| Crystal | System | Theory | Remark | Lower limit of log10 of the uptake rate on Ru(0001) over that on bare HfO2 (250 °C) | Upper limit of log10 of the uptake rate on Ru(0001) over that on bare HfO2 (250 °C) |
|---|---|---|---|---|---|
| bare Ru(0001) versus bare amorphous HfO2 | initial uptake of (1-ethyl-1,4-cyclohexadiene)(ethylbenzene)ruthenium with no inhibitor, precursor at 10 Pa | transition-state theory on r²SCAN+rVV10 (no better than guessing on published processes) | this method missed its lab check on sticking probabilities; first steps on ideal surfaces, not a film's selectivity; one patch of a glass that a learned potential made; the limits are for a further step that takes 1 s or no time; this approach missed its lab check on selectivity; uptake on Ru(0001) may be too high; uptake on bare HfO2 is rough | 0.0 | 2.9 |